First-principles data

## HfCrRuAl (No. 216), +1.6% biaxial strain in the (111) plane
r2SCAN+SOC results
magnetic moment: 0.75 Bohr magnetons per atom

## Ba2Ca2PBiS (No. 107)
rSCAN results
remark: doubtful: it includes the strain energy of another functional's geometry
formation enthalpy: -1.47 eV atom⁻¹

## Cs2PbZn2S4 (No. 12)
PET-OMat-S (machine-learned potential) results
remark: without LO-TO splitting
highest phonon wavenumber at q = 0 (without LO–TO splitting): 303 cm^-1

## L12 AgCu3 (No. 221)
r2SCAN+SOC results
formation enthalpy: 0.10 eV atom⁻¹